Compound & Case & Functional & Remark & ΔE_ads for the molecularly adsorbed state (negative = stable) [eV] \\
\hline
a-SiO2 with a surface OH coverage of 4.1 per nm² & TiCl4 adsorbed on a full inhibitor layer of acetic acid (bound by AcOH + OH* → C2H3O2* + H2O; 3.4 per nm²), less one molecule per cell,, lateral cell area: 1.45 nm² & optB88-vdW//r2SCAN+rVV10 & not checked against measurements; one patch of a glass that a learned potential made; the slab has a lower form & -0.84 \\